DFT results

cubic AgBC$_{4}$N$_{4}$ (silver tetracyanoborate) (#215); DFT (r2SCAN); bulk modulus K: 37 GPa
orthorhombic Li$_{4}$Tb$_{3}$Sn$_{4}$ (#71); DFT (r2SCAN); bulk modulus K: 55 GPa